DFT results

BaSrHf2O6 in P4/mmm, -1.5% biaxial strain in the (001) plane by r2SCAN => strain component in the direction normal to (001) 0.744 %
AlGa6InN8 in P-42m, under biaxial strain of +1.2% in the (001) plane by PBE => strain component in the direction normal to (001) -1.331 %
NbVZn6 in P4/mmm, under biaxial strain of +3% in the (001) plane by PBE => strain component in the direction normal to (001) -2.931 %
Ca2N2Zn in I4/mmm, under biaxial strain of +1.6% in the (001) plane by PBEsol => strain component in the direction normal to (001) -0.558 %
NbO6Sr2Ti in P4/mmm, under biaxial strain of +1.5% in the (001) plane by PBEsol => strain component in the direction normal to (001) -0.736 %
NbSF2 in P4/mmm, -3% biaxial strain in the (001) plane by PBEsol => strain component in the direction normal to (001) 0.364 %
CdS3Zn2 in I-4m2, under biaxial strain of -2% in the (001) plane by PBE => strain component in the direction normal to (001) 2.373 %
O9Sr3Ti2Zr in P4/mmm, under biaxial strain of +3% in the (001) plane by PBE => strain component in the direction normal to (001) -1.467 %
YSc2AlN4 in I-4m2, +0.75% biaxial strain in the (001) plane by PBEsol => strain component in the direction normal to (001) -0.410 %
rutile-type ZrO2 in P42/mnm, +3.6% biaxial strain in the (001) plane by PBEsol => strain component in the direction normal to (001) -2.041 %
Ruddlesden-Popper Ba2O4Sn in I4/mmm, under biaxial strain of -1.5% in the (001) plane by PBEsol => strain component in the direction normal to (001) 1.062 %
L10 PdPt, under biaxial strain of -1% in the (001) plane by PBEsol => strain component in the direction normal to (001) 1.441 %
AlIn5N6 in P-4m2, under biaxial strain of +2.25% in the (001) plane by r2SCAN => strain component in the direction normal to (001) -3.051 %
KLiTe in P4/nmm, under biaxial strain of +2% in the (001) plane by PBE => strain component in the direction normal to (001) -1.743 %
Ba2CaTi3O9 in P4/mmm, +1% biaxial strain in the (001) plane by PBE => strain component in the direction normal to (001) -0.668 %
GeSn3 in P-4m2, under biaxial strain of -2.4% in the (001) plane by PBE => strain component in the direction normal to (001) 2.209 %